{"formula": "RbAgSnBi2", "sg": "I4mm", "xc": "DFT (r2SCAN)", "net magnetization [μB per atom]": 0.00}
{"formula": "Mg1 N1 O6 P2 V1", "sg": "C2, #5", "xc": "r²SCAN+U", "remark": "the magnetic order is undecided", "net magnetization [μB per atom]": 0.18}
{"formula": "Cr2 Ni1 Rb2 Te4", "sg": "Fmmm, #69", "xc": "r²SCAN+rVV10", "net magnetization [μB per atom]": 0.00}
{"formula": "In2GeO2", "sg": "P21", "xc": "DFT (r2SCAN)", "net magnetization [μB per atom]": 0.00}